Simulation summary

SnGeSi2O8 [Pm], uniaxially strained by +1.6% along [001] by r2SCAN → harmonic mean of the directional hole effective masses 1.457 m₀, elastic strain energy 1.684 meV/atom, tension-positive uniaxial stress 3.932 GPa
Ge8SSe7 [Pm], -1.5% biaxial strain in the (001) plane by PBE → harmonic mean of the directional hole effective masses 0.365 m₀
GeSi3 [Cm] by GFN1-xTB (tight binding) → harmonic mean of the directional hole effective masses 0.405 m₀
Fe2GeS2Se [Pc] by PBEsol (remark: doubtful) → harmonic mean of the directional hole effective masses 0.753 m₀
RbV2O5 [Pmmn] by r2SCAN (remark: doubtful) → harmonic mean of the directional hole effective masses 4.769 m₀
CaHgF4 [Cmmm] by PBE+D3(BJ) (remark: doubtful) → harmonic mean of the directional hole effective masses 3.482 m₀
NaTlZn2F6 [Pmm2], 2.5 GPa by PBEsol (remark: doubtful) → harmonic mean of the directional hole effective masses 1.458 m₀
SnSi2O6 [C2], uniaxially strained by +2% along [001] by PBEsol (remark: doubtful) → harmonic mean of the directional hole effective masses 3.342 m₀
Zn2SnO4 [Pbam] by PBEsol (remark: doubtful) → harmonic mean of the directional hole effective masses 4.275 m₀
SnGeBi4Te8, freestanding sheet by r2SCAN → harmonic mean of the directional hole effective masses 0.425 m₀
LiTaO3 [R-3c], 4 GPa by PBE (remark: doubtful) → harmonic mean of the directional hole effective masses 0.774 m₀
cubic spinel Ge3N4 by PBE (remark: doubtful) → harmonic mean of the directional hole effective masses 0.962 m₀
α-GaN, -1.5% (0001) biaxial strain by PBE → harmonic mean of the directional hole effective masses 0.430 m₀, elastic strain energy 6.882 meV/atom, average in-plane stress (tensile positive) -6.373 GPa; vs measured: unstrained GaN (hexagonal, P63mc): hole mass 0.6 m_e (298 K)
Ga2AlAs3 [Imm2], -2% (001) biaxial strain by PBEsol → harmonic mean of the directional hole effective masses 0.135 m₀, elastic strain energy 6.877 meV/atom, average in-plane stress (tensile positive) -2.408 GPa
TiO2 (anatase), +1.2% (001) biaxial strain by r2SCAN → harmonic mean of the directional hole effective masses 1.450 m₀; vs measured: unstrained TiO2 (anatase, I41/amd): hole mass 0.8 m_e
HfSiO4 [Pmmm], at 5 GPa by PBEsol → harmonic mean of the directional hole effective masses 2.148 m₀
Bi2Al4O9 [Pbam], +2% biaxial strain in the (001) plane, other dimensions held by PBEsol → harmonic mean of the directional hole effective masses 2.145 m₀, average in-plane stress (tensile positive) 4.878 GPa
Sr2HfTiO6 [P4/mmm], +4.5% (110) biaxial strain by PBE → harmonic mean of the directional hole effective masses 1.431 m₀, elastic strain energy 53.34 meV/atom, average in-plane stress (tensile positive) 13.05 GPa
GeSi7C8 [Cm] by PBEsol → harmonic mean of the directional hole effective masses 0.718 m₀
GeSi3O8 [C2], (001)-plane biaxial strain: +2%, cell clamped out of plane by PBEsol → harmonic mean of the directional hole effective masses 2.300 m₀
Li4ZrCO6 [C2] by PBEsol (remark: doubtful) → harmonic mean of the directional hole effective masses 2.154 m₀
theta-Al2O3, (001)-plane biaxial strain: -3%, cell clamped out of plane by PBEsol → harmonic mean of the directional hole effective masses 4.118 m₀, average in-plane stress (tensile positive) -14.16 GPa
PbSi5N8 [Pm] by GFN1-xTB (tight binding) (remark: doubtful) → harmonic mean of the directional hole effective masses 2.066 m₀
Pb2ZrTiO6 [P4/mmm], 7.5 GPa by PBEsol → harmonic mean of the directional hole effective masses 0.402 m₀